{"compound": "O-vacancy defect in an a-Ga-Zn-O film composition of Ga:Zn = 1:2 (atomic)", "method": "HSE06 (relaxed in HSE06)", "remark": "a learned potential made the glass; not checked against measurements; the RPA puts such levels lower in energy", "standard deviation over sites of the transition level (+2/0) [eV]": 0.25, "standard deviation over sites of the transition level (+2/0, after any downhill hop at each charge) [eV]": 0.23, "standard deviation over sites of the transition level (+2/0, with both charges kept at one site) [eV]": 0.23}
{"compound": "interstitial hydrogen in amorphous InGaZnO4 quenched at 270 K/ps", "method": "DD-PBE0", "remark": "a learned potential made the glass; not checked against measurements", "standard deviation over sites of the transition level (+1/-1, counting only the hydride at -1) [eV]": 0.19}
{"compound": "substitutional N on the O site in amorphous In-Ga-O (In:Ga = 2:1)", "method": "HSE06 (relaxed in HSE06)", "remark": "a learned potential made the glass; not checked against measurements, and a related check on crystals missed", "standard deviation over sites of the transition level (+1/-1) [eV]": 0.27, "standard deviation over sites of the transition level (+1/0) [eV]": 0.47, "standard deviation over sites of the transition level (0/-1) [eV]": 0.28, "standard deviation over sites of the transition level above valence band (+1/-1) [eV]": 0.23, "standard deviation over sites of the transition level above valence band (+1/0) [eV]": 0.45, "standard deviation over sites of the transition level above valence band (0/-1) [eV]": 0.30}
{"compound": "O-vacancy defect in an a-In-Zn-O film composition of In:Zn = 1:5 (atomic)", "method": "HISS", "remark": "a learned potential made the glass; not checked against measurements; some of its traps are shallow in r2SCAN, and may ionise in a larger cell", "standard deviation over sites of the transition level (+2/0) [eV]": 0.39, "standard deviation over sites of the transition level (+2/0, after any downhill hop at each charge) [eV]": 0.36, "standard deviation over sites of the transition level (+2/0, with both charges kept at one site) [eV]": 0.34}
{"compound": "doubly H-occupied O vacancy in amorphous indium gallium oxide (In/Ga = 3/1)", "method": "hybrid DFT (HSE06)", "remark": "a learned potential made the glass; not checked against measurements; the RPA puts such levels lower in energy", "standard deviation over sites of the transition level (+2/0) [eV]": 0.16, "standard deviation over sites of the transition level (+2/0, after any downhill hop at each charge) [eV]": 0.14}
{"compound": "interstitial H in amorphous In-Ga-Zn oxide (In:Ga:Zn = 1:1:4)", "method": "DFT (r2SCAN)", "remark": "a learned potential made the glass; not checked against measurements; the RPA puts such levels lower in energy", "standard deviation over sites of the transition level (+1/-1, counting only the hydride at -1) [eV]": 0.15}
{"compound": "interstitial H in amorphous In-Ga-Zn oxide (In:Ga:Zn = 2:1:3)", "method": "hybrid DFT (HSE06)", "remark": "a learned potential made the glass; not checked against measurements; the RPA puts such levels lower in energy; some of its traps are shallow in r2SCAN, and may ionise in a larger cell", "standard deviation over sites of the transition level (+1/-1) [eV]": 0.21, "standard deviation over sites of the transition level (+1/-1, after any downhill hop at each charge) [eV]": 0.22}
{"compound": "O-vacancy defect in an a-In-Zn-O film composition of In:Zn = 1:3 (atomic)", "method": "HISS", "remark": "a learned potential made the glass; not checked against measurements; leaves out sites that trap nothing; some of its traps are shallow in r2SCAN, and may ionise in a larger cell", "standard deviation over sites of the transition level (+2/0) [eV]": 0.30, "standard deviation over sites of the transition level (+2/0, after any downhill hop at each charge) [eV]": 0.29, "standard deviation over sites of the transition level (+2/0, with both charges kept at one site) [eV]": 0.23}